DFT results

Formula	Symmetry	Method	Result
V4HO3	Pm-3m	r2SCAN	density 5.64 g/cm³; cohesive energy 5.33 eV/atom; states at Fermi level 0.23 per eV per atom
TiOF2	C2/m	r2SCAN	net magnetic moment 0.00 μB/atom
Mg2K3Cl7	I4/mmm	r2SCAN+rVV10	density 2.25 g/cm³; energy above competing phases 16 meV/atom; cohesive energy 3.58 eV/atom
NiCeSi2	Cmcm	r2SCAN	formation energy -0.84 eV/atom